Q: What does r²SCAN-D4//ωB97X-D3(BJ) give for the appearance of Cl⁺ from gaseous SnH2Cl under electron impact (co-products: SnH2 + 2 e⁻) (remark: not checked against measurements)?
A: The thermodynamic threshold (T = 0 K) is 16.07 eV.

Task: estimate the PBE0-D3(BJ) result for gaseous Ti(CH3CH(CH3)O)4.
Answer: shortest bond length from the central Ti to a ligand O atom 1.784 Å, d_max(Ti-O), central Ti to ligand O 1.80 Å, IAO atomic charge at the Ti center 1.48 e and Bader charge of the central Ti atom 2.32 e

Q: What does LAK on r²SCAN geometries give for an O atom (bonded to 1 Ga and 2 Zn; 3.45 Å from the defect) at an O vacancy (charge 0; the missing O was bonded to 2 In and 1 Ga; nearest metals Ga at 1.2 Å, In at 1.8 Å, In at 2.6 Å, Ga at 3.3 Å and Zn at 3.6 Å) in amorphous InGaZnO4 with a low mass density of 5.53 g cm⁻³ (remark: such values missed their lab check; a learned potential made the glass)?
A: The nuclear quadrupole coupling constant C_Q of ¹⁷O is 4.72 MHz.

Task: estimate the HSE06 ΔSCF on r²SCAN+rVV10 geometries result for a Ge atom (bonded to 2 H, and to O of the surface) of intact adsorbed GeH2 on α-cristobalite SiO2(101) with 4.9 single silanols per nm² (coverage 0.61 per nm²) (remark: its lab check passed, but had no case like this; a 3p hole stands in for the 3d one; at best metastable, as a reacted form is lower).
Answer: binding energy Eb of the germanium 3d5/2 level with respect to the vacuum level of the surface without adsorbates (calibrated to one measured line) 35.83 eV

Task: estimate the harmonic transition-state theory on optB88-vdW//rev-vdW-DF2 result for the reaction CHCCC* → CHC* + C2* on Mo(321) (remark: the same calculation in rev-vdW-DF2 missed its lab check on barriers).
Answer: log₁₀ of the forward rate constant kf (s⁻¹) at 200 °C 9.4, log₁₀ of the forward rate constant kf (s⁻¹) at 300 °C 10.1, log₁₀ of the forward rate constant kf (s⁻¹) at 400 °C 10.5 and lg(k_rev/s⁻¹) at 300 °C, site-normalised, unit coverages 2.1

Task: estimate the DFT-PBEsol result for Si-doped polar orthorhombic (Pca2_1) Hf0.5Zr0.5O2 with Si on 6.25% of the cation sites and uncompensated vacancies on 1.56% of the O sites (stress-free, one quasi-random Hf15Zr15Si2O63 cell) (remark: not checked against measurements).
Answer: mean static relative permittivity at constant strain 27.2, average high-frequency dielectric constant ε∞ 5.30, static dielectric tensor component ε11 at fixed strain, with 1 along the long axis a 20.2, static dielectric constant along b at fixed strain 29.1 and static relative permittivity εr along the polar c-axis at constant strain 32.4

Q: What does RPBE//rev-vdW-DF2 give for the reaction H2* → 2 H* on Ru(0001) precovered with 1.9 PhEt per nm² (1.59 nm² cell, PhEt: ethylbenzene) (remark: an adsorbed state may be short-lived)?
A: The activation energy from the adsorbed reactant is 0.25 eV.

Q: What does DFT (r2SCAN) give for O vacancy in a-Ga2O3 (180-atom sample no. 8) (remark: a learned potential made the glass; not checked against measurements)?
A: The mean energy over all O sites relative to the most stable form found, charge +2, each only locally relaxed is 1.68 eV and the standard deviation of the energy over all O sites at charge +2, each only locally relaxed is 0.70 eV.

Task: estimate the CCSD(T)//ωB97X-D3(BJ) result for the electron-induced heterolytic cleavage MgHCl → MgCl⁺ + H⁻ in the gas phase (remark: not checked against measurements).
Answer: thermodynamic threshold (T = 0 K) 9.93 eV

Q: What does transition-state theory on r²SCAN+rVV10 give for H2 adsorbed on a full inhibitor layer of ethanethiol (bound by EtSH → C2H5S* + ½ H2; 6.1 per nm²) on clean Cu(111) (1.48 nm² cell) (remark: this method missed its lab check on layers' densities and losses)?
A: The log10 of the pre-exponential for desorption of the adsorbed molecule without reaction, in s⁻¹, at 250 °C is 11.0, the base-10 logarithm of the rate constant for desorption of the intact molecule in s⁻¹ at 150 °C is 11.7, the base-10 logarithm of the rate constant for desorption of the intact molecule in s⁻¹ at 250 °C is 11.6, the base-10 logarithm of the rate constant for desorption of the intact molecule in s⁻¹ at 350 °C is 11.5 and the base-10 logarithm of the rate constant for desorption of the intact molecule in s⁻¹ at 450 °C is 11.4.

Q: What does HSE06 on r²SCAN geometries give for the (110) antiphase boundary in cubic silicon carbide (SiC) (F-43m) (after sliding sideways from the ideal structure, under 3% tensile strain along the plane's normal, counting the work against that constant stress, repeated every 30 Å) (remark: not checked against measurements; a shift away from the gap comes only from the repetition; not converged with the faults' spacing)?
A: The calculated decrease in band gap is 0.615 eV, the VBM shift relative to the perfect crystal is 0.654 eV and the conduction-band-edge shift with respect to the defect-free crystal, ΔE_CBM is 0.039 eV.

Q: What does r²SCAN+rVV10//rev-vdW-DF2 give for the sublimation 1/2 Cu2(C8H17N2O)2(s) → CuC8H17N2O(g) (C8H17N2O has SMILES COC(=NC(C)C)[N-]C(C)C) (molecular crystal, space group P-1, 4 formula units per primitive cell) (remark: the same calculation in rev-vdW-DF2 missed its lab check on differences between like compounds)?
A: The ΔE_sub (static, no vibrations) is 324.0 kJ/mol and the sublimation enthalpy at 298 K, estimated as the static lattice energy magnitude minus 2RT is 319.1 kJ/mol.

Q: What does ωB97X-D3(BJ) give for gaseous SiCl3I⁺ (doublet, cation of: trichloroiodosilane)?
A: The minimum Si–Cl distance between central atom and ligand is 1.976 Å, the longest Si(center)–Cl(ligand) distance is 1.994 Å, the Si–I separation is 2.551 Å, the smallest Cl–Si–Cl bond angle is 115 °, the ∠(Cl–Si–Cl)_max is 116 ° and the smallest ∠(Cl–Si–I) is 94 °.

Q: What does detailed balance with unit sticking on rev-vdW-DF2 give for Ni(111) with adsorbed HCN (remark: this method missed its lab check on binding energies)?
A: The log10 of the desorption rate constant in s⁻¹ at 200 °C is -0.9, the log10 of the desorption rate constant in s⁻¹ at 300 °C is 2.2 and the log10 of the desorption rate constant in s⁻¹ at 400 °C is 4.3.

Task: estimate the rev-vdW-DF2//r²SCAN+rVV10 result for the reaction HfCl4 → HfCl3* + Cl* (dissociative adsorption) on bare Al2O3(0001) (α phase) (1.37 nm² cell) (remark: not checked against measurements).
Answer: adsorption energy before reaction, E(adsorbed) − E(separated) -3.94 eV, reaction energy ΔE, separated reactants → product -3.74 eV and reaction energy at the most stable site found, from separated reactants to product -4.07 eV

Q: What does DFT (r2SCAN) give for a Ga atom (neighbours O at 1.81, 1.84, 1.86 and 1.94 Å; nearest metal Ga at 3.06 Å; 3.1 Å from the defect) at an O vacancy (charge +1; the missing O was bonded to 2 Ga and 2 Zn; nearest metals Ga at 2.0 Å, Ga at 2.1 Å, Zn at 2.5 Å, Zn at 2.7 Å and Ga at 3.1 Å) in Ga-Zn-O in the amorphous phase (Ga:Zn at. ratio 5:1) (remark: not checked against measurements; a learned potential made the glass; this method's Ga and In couplings were 30 to 70% too small in two measured radicals; the isotropic part lacks core polarization; this form is never the stable one in HSE06)?
A: The A_iso(⁶⁹Ga) is 139 MHz, the ⁶⁹Ga principal hyperfine coupling (smallest in magnitude) is 137 MHz, the principal ⁶⁹Ga HFCC (middle in magnitude) is 137 MHz and the ⁶⁹Ga hyperfine coupling Azz (largest-magnitude principal value) is 145 MHz.

Q: What does r²SCAN with semicore states give for an O atom (bonded to 3 Ga at 1.85 to 2.02 Å) in amorphous In-Ga-Zn-O (In:Ga:Zn = 2:2:1) (defect-free, quenched sample 5) (remark: such values missed their lab check; a learned potential made the glass)?
A: The nuclear quadrupole coupling constant C_Q of ¹⁷O is 4.13 MHz.

Q: What does DFT (r2SCAN) give for the bound vacancy–hydrogen pair in hexagonal titanium (Ti) (P6_3/mmc) (vacancies in equilibrium, under 1 bar of H2, if no compound forms) (remark: not checked against measurements)?
A: The log₁₀ ceq (dissolved H atoms per host atom, T = 100 °C) is -23.3, the log₁₀ ceq (dissolved H atoms per host atom, T = 400 °C) is -14.1 and the log₁₀ ceq (dissolved H atoms per host atom, T = 800 °C) is -9.9.

Task: estimate the r²SCAN+rVV10 with HSE06 band edges result for Er substituting for Mo in 2H-molybdenum disulfide (P6_3/mmc) (remark: this method missed its lab check).
Answer: highest stable defect charge state 0.00 e

Q: What does HSE06 ΔSCF on r²SCAN+rVV10 geometries give for a Zr atom (in C6H18N3Zr; bonded to 3 N, and to 2 O of the surface) of the adsorbed product of the step O-H* + Zr(NMe2)4 → O-Zr(NMe2)3* + HNMe2 on hydroxyl-covered wurtzite-type ZnO(0001) bearing 5.6 bridge-bonded OH groups per square nanometer (coverage 0.92 per nm²) (remark: not checked against measurements; the slab has an unscreened polarization field; the product may have lower forms; less sure for a transition metal in a compound)?
A: The core-level Zr 3d5/2 binding-energy shift (relative to Zr bonded to 4 N in gaseous Zr(NMe2)4) is -1.53 eV.

Q: What does PBEsol ΔSCF on r²SCAN+rVV10 geometries give for a Cl atom (bonded to In of the surface) of the adsorbed product of the step HfCl4 → HfCl3* + Cl* on pristine InP(110) (coverage 0.68 per nm²) (remark: its lab check passed, but had no case like this; the product may have lower forms)?
A: The binding energy Eb of the chlorine 2p3/2 level with respect to the vacuum level of the surface without adsorbates (calibrated to one measured line) is 202.59 eV.

Q: What does r²SCAN+rVV10 give for SiH2(NMe2)2 adsorbed on Ir(111), with a quarter layer of O in fcc hollows (2×2) (coverage 0.98 per nm², intact) (remark: at best metastable, as a reacted form is lower in r2SCAN+rVV10)?
A: The Bader charge on the adsorbate (net, positive for electron loss) is 0.40 e and the adsorption-induced work function change is -1.51 eV.

Task: estimate the r²SCAN + SOC + Boltzmann transport with a constant mean free path result for orthorhombic zirconium diarsenide (ZrAs2) (Pnma) (r2SCAN structure, axes b < a < c) (remark: the same calculation in r2SCAN missed its lab check; the mean Hall coefficient's sign depends on the scattering that is assumed; so anisotropic that a polycrystal's value can lie far from the mean).
Answer: ordinary low-field Hall coefficient RH for B ∥ a at 295 K (negative for electrons) 35.6 ×10⁻¹⁰ m³/C, ordinary Hall coefficient R0 at 295 K in a weak field parallel to b (negative for electron-like carriers) -69.9 ×10⁻¹⁰ m³/C, ordinary weak-field Hall coefficient at 295 K with the field along the c axis (negative for electron-like carriers) -18.0 ×10⁻¹⁰ m³/C and orientationally averaged weak-field ordinary Hall coefficient at 295 K -17.4 ×10⁻¹⁰ m³/C

Q: What does rev-vdW-DF2 on r²SCAN+rVV10 geometries give for one Ni atom on a free-standing 1H-WSe2 monolayer with an Se tetravacancy, two adjacent sites vacant in both the top and bottom faces (remark: not checked against measurements; assumes that the spin changes freely; leaving the opening costs more)?
A: The through-plane migration barrier across the sheet from the deepest site is 1.00 eV.

Task: estimate the DFT-PBEsol result for Al2Y (Fd-3m) (remark: not checked against measurements).
Answer: Drude plasma frequency squared, (ħω_p,D)² 12.5 eV²

Q: What does r²SCAN + Landauer transport give for the symmetric (310)[001] tilt GB (Σ = 5) in L1_2-phase Al3Sc decorated with F interstitials (0.95 solute atoms per nm²) (remark: this method missed its lab check on pure metals' clean boundaries; may not be converged)?
A: The increase in resistance-area product over the clean boundary is 0.020 fΩ m², the area-specific resistance is 1.81 fΩ m², the average electron reflection coefficient is 51.1 % and the conductance per area from the Landauer formula is 0.2828 ×10¹⁵ S/m².

Q: What does ωB97M-V//r²SCAN+rVV10 give for the reaction SiH2(g) + H* → SiH3* (insertion in a surface bond) at a surface Ge atom on Ge(001)-2x1:H (2.56 nm² cell) (remark: not checked against measurements; a structure isn't fully relaxed)?
A: The reaction energy ΔE, separated reactants → product is -2.82 eV.

Task: estimate the rev-vdW-DF2 on r²SCAN+rVV10 geometries result for the reaction Si-O + NH3 → Si-NH2 + H-O of one molecule with one Si-O bond in amorphous SiOCN (hydrogen content 11 at.%, cell composition Si40O40N18C10H14) (at one 1.65 Å bond picked for a low transition state and for a low product, with the attacked Si bonded to 2 O and 2 N, and the leaving O to 2 Si at an angle of 134° to the bond) (remark: not checked against measurements; the glass is a bond-switching model).
Answer: initial-state energy (molecule next to the bond) referenced to the free gas and the bare glass -0.63 eV

Task: estimate the ωB97M-V without VV10//ωB97X-D3(BJ) result for gaseous SiCl2(NCMe) (name: (acetonitrile)dichlorosilicon).
Answer: permanent dipole moment (PDM) 8.64 D

Q: What does ωB97M-V//ωB97X-D3(BJ) give for the gas-phase dissociative ionization e⁻ + NMe2Pr → (CH3)2NCHCH2CH3 + H⁺ + 2 e⁻ (parent molecule: N,N-dimethylpropylamine)?
A: The thermodynamic threshold (T = 0 K) is 17.32 eV.

Task: estimate the B2GP-PLYP-D3(BJ)//ωB97X-D3(BJ) result for the gas-phase ion-pair formation e⁻ + ZrCpBr3 → ZrBr3⁺ + Cp⁻ + e⁻ (remark: not checked against measurements).
Answer: thermodynamic threshold (T = 0 K) 10.25 eV

Q: What does ωB97M-V//ωB97X-D3(BJ) give for the gas-phase dissociation SiCl3(OSiMe3) → SiCl3 + OSiMe3 (remark: not checked against measurements)?
A: The D_0 is 5.92 eV.